Calculated properties

crystal; symmetry; case; functional; remark; result
Ti₂Ba₃S₆; I4/mmm; +1% biaxial strain in the (001) plane, other dimensions held; PBEsol; -; "density of states within about 0.4 eV of the Fermi level 0.640 states/eV per atom; spin polarisation near the Fermi level 12.84 %; largest spin moment on one atom 0.146 μB; energy relative to the unstrained cell 2.408 meV/atom; mean in-plane stress, positive in tension 1.579 GPa"
Sc₃As₂S; P-3m1; -; MACE-MPA-0 (machine-learned potential); -; volume 20 Å³/atom
HgSnSrO₂Cl₂; Cm; -; r²SCAN; without LO-TO splitting; highest zone-center phonon 558 cm-1
ordered Sn₀.₅Ge₀.₅Se₀.₅Te₀.₅; Pmc2₁; -; HSEsol; -; calculated band gap 0.9 eV
SnTi₃; Pm-3m; -; PBEsol; -; volume 17 Å³/atom
Sn₂AgNi₅; Amm2; -; r²SCAN; -; formation energy 0.0 eV/atom
Sc₄AsSe₃; Cmmm; -; PET-OMat-S (machine-learned potential); without LO-TO splitting; highest zone-center phonon 251 cm-1
ordered TiTa₀.₅Nb₀.₅Ge₂As₂; I4mm; -; PBEsol; -; "density of states within about 0.4 eV of the Fermi level 0.292 states/eV per atom; shear modulus (Hill average) 89.99 GPa; Young's modulus (Hill average) 222.6 GPa; highest zone-centre vibration of the computed cell 315.4 cm⁻¹; energy of mixing from TiNbGe2As2 and TiTaGe2As2 in the P4mm structure -0.332 meV/atom; Poisson's ratio (Hill average) 0.237"